Task: estimate the DFT-HSE06 result for an interstitial H atom paired with Zr on the La site in hexagonal lanthanum oxide (charge +1, spin 1/2, about C1 symmetry, nucleus: La with 7 O at 2.33 to 2.94 Å and 1 H at 2.71 Å, 2.71 Å from the atom with the most spin) (remark: hardly checked against measurements for such a metal; this charge is never the stable one; the isotropic part lacks core polarization).
Answer: principal ¹³⁹La hyperfine coupling of smallest magnitude 36.4 MHz, middle eigenvalue of the ¹³⁹La hyperfine interaction tensor (ordered by absolute value) 36.9 MHz and ¹³⁹La A-tensor principal component (largest in magnitude) 57.5 MHz